With r2SCAN+rVV10, we obtain for triclinic K₂Tl₂Al₃F₁₃ (space group No. 2) a crystallographic density Dx of 4.49 g/cc, a decomposition energy ΔEd (compound minus competing phases) of 32 meV per atom and an atomization energy per atom of 4.84 eV/atom.
With r2SCAN+U, we obtain for hexagonal Cs₃V₂Br₉ (space group No. 194) a crystallographic density Dx of 4.19 g/cc and a decomposition energy ΔEd (compound minus competing phases) of -48 meV per atom.
With r2SCAN+rVV10, we obtain for monoclinic MnVOF₃ (space group No. 7) a crystallographic density Dx of 4.26 g/cc, a decomposition energy ΔEd (compound minus competing phases) of 36 meV per atom and an atomization energy per atom of 5.24 eV/atom.
Calculations on RbBa2InS4 (space group Ama2) with DFT (r2SCAN) yield a crystallographic density Dx of 4.35 g/cc, a decomposition energy ΔEd (compound minus competing phases) of 83 meV per atom and an atomization energy per atom of 4.10 eV/atom.
Calculations on monoclinic Cs₆InSb₃ (space group No. 11) with DFT (PBE) yield a crystallographic density Dx of 4.35 g/cc, a decomposition energy ΔEd (compound minus competing phases) of -56 meV per atom and an atomization energy per atom of 1.91 eV/atom.
With DFT (r2SCAN), we obtain for tetragonal Mn₄FeH (space group No. 87) a crystallographic density Dx of 6.67 g/cc, a decomposition energy ΔEd (compound minus competing phases) of 31 meV per atom, an atomization energy per atom of 3.32 eV/atom and a DOS at the Fermi level of 0.59 per eV per atom.
Calculations on Sr3AgFe2O8 (space group Pmm2) with DFT (r2SCAN) yield a crystallographic density Dx of 5.74 g/cc, a decomposition energy ΔEd (compound minus competing phases) of 37 meV per atom, an atomization energy per atom of 4.96 eV/atom and a DOS at the Fermi level of 0.11 per eV per atom.
With DFT (r2SCAN), we obtain for rhombohedral SmAg₄In (space group No. 160) a crystallographic density Dx of 9.40 g/cc and a DOS at the Fermi level of 0.155 per eV per atom.
With DFT (r2SCAN), we obtain for orthorhombic FeNiGe (space group No. 63) a crystallographic density Dx of 8.32 g/cc, a decomposition energy ΔEd (compound minus competing phases) of 150 meV per atom, an atomization energy per atom of 4.43 eV/atom and a DOS at the Fermi level of 0.47 per eV per atom.
With r2SCAN+U, we obtain for La2NiInO6 (space group P-1) a crystallographic density Dx of 7.09 g/cc.
With DFT (r2SCAN), we obtain for rhombohedral NaSbSe₂ (space group No. 166) a crystallographic density Dx of 4.86 g/cc and an atomization energy per atom of 2.89 eV/atom. Experimentally, NaSbSe2 (β, NaCl type, high-temperature modification, Fm-3m) has a density of 4.68 g/cm³ (directly measured, not X-ray density).
With DFT (r2SCAN), we obtain for tetragonal BaLaTiO₄ (space group No. 129) a crystallographic density Dx of 6.29 g/cc, a decomposition energy ΔEd (compound minus competing phases) of 28 meV per atom, an atomization energy per atom of 6.49 eV/atom and a DOS at the Fermi level of 0.29 per eV per atom.
Calculations on orthorhombic LiLuRh (space group No. 62) with DFT (PBE) yield a crystallographic density Dx of 8.63 g/cc, a decomposition energy ΔEd (compound minus competing phases) of 87 meV per atom, an atomization energy per atom of 4.37 eV/atom and a DOS at the Fermi level of 0.31 per eV per atom.
Calculations on tetragonal LaIr₄B₄ (space group No. 86) with DFT (PBE) yield a crystallographic density Dx of 13.25 g/cc, an atomization energy per atom of 7.08 eV/atom and a DOS at the Fermi level of 0.27 per eV per atom.
Calculations on monoclinic Fe(OH)₃·H₂O (space group No. 7) with r2SCAN+U+rVV10 yield a crystallographic density Dx of 3.00 g/cc and a decomposition energy ΔEd (compound minus competing phases) of 31 meV per atom.
Calculations on RbMn2ScTe4 (space group Cmme) with r2SCAN+rVV10 yield a crystallographic density Dx of 4.17 g/cc, a decomposition energy ΔEd (compound minus competing phases) of 171 meV per atom and an atomization energy per atom of 3.62 eV/atom.
Calculations on half-Heusler YAuSn (space group No. 216) with DFT (PBE) yield a crystallographic density Dx of 8.78 g/cc, an atomization energy per atom of 4.35 eV/atom and a DOS at the Fermi level of 0.04 per eV per atom.
With DFT (r2SCAN), we obtain for Au4In3Sn3 (space group P-6m2) a crystallographic density Dx of 10.47 g/cc, a decomposition energy ΔEd (compound minus competing phases) of -4 meV per atom, an atomization energy per atom of 3.28 eV/atom and a DOS at the Fermi level of 0.30 per eV per atom.
Calculations on hexagonal Hf₅Ir₃ (space group No. 193) with DFT (r2SCAN) yield a crystallographic density Dx of 16.23 g/cc, a decomposition energy ΔEd (compound minus competing phases) of 15 meV per atom, an atomization energy per atom of 7.50 eV/atom and a DOS at the Fermi level of 0.87 per eV per atom.
With DFT (r2SCAN), we obtain for orthorhombic Y₂Re₃Ru (space group No. 63) a crystallographic density Dx of 12.63 g/cc, an atomization energy per atom of 6.43 eV/atom and a DOS at the Fermi level of 0.826 per eV per atom.
With DFT (r2SCAN), we obtain for orthorhombic RaBaPb₂O₆ (space group No. 44) a crystallographic density Dx of 9.03 g/cc, a decomposition energy ΔEd (compound minus competing phases) of 2 meV per atom and an atomization energy per atom of 4.50 eV/atom.
With DFT (r2SCAN), we obtain for MnF4 (space group I41/a) a crystallographic density Dx of 3.62 g/cc, a decomposition energy ΔEd (compound minus competing phases) of -109 meV per atom and an atomization energy per atom of 3.92 eV/atom.
Calculations on OsGeP4 (space group C2/c) with DFT (r2SCAN) yield a crystallographic density Dx of 6.56 g/cc, a decomposition energy ΔEd (compound minus competing phases) of 64 meV per atom and an atomization energy per atom of 4.58 eV/atom.
With DFT (PBE), we obtain for monoclinic Sr₂Sb₂O₂Se₃ (space group No. 12) a crystallographic density Dx of 5.17 g/cc, a decomposition energy ΔEd (compound minus competing phases) of -28 meV per atom and an atomization energy per atom of 4.04 eV/atom.